Computed values

SiH2Cl(a) → SiHCl(a) + H(a) on NiSi(111)-Ni/Si by rev-vdW-DF2 -> length of the breaking Si-H bond in the transition state 2.12 Å, magnitude of the imaginary frequency at the transition state in the rigid-slab approximation 684 cm^-1, net atomic Bader charges summed over the adsorbate in the transition state -0.04 e, ΔZPE‡ (forward) -0.07 eV